RbK3In4Pb2Sn2 (I4mm, #107) by HSE06 hybrid DFT -> energy of mixing ΔE_mix (reference states: Rb2In2PbSn and K2In2PbSn, both in space group P4mm) 1.197 meV per atom